- NbNiSn (F-43m, #216), at 1.5 GPa: LDA density of states within about 0.2 eV of the Fermi energy 1.209 states/eV per atom, average Fermi velocity 2.340 10⁵ m/s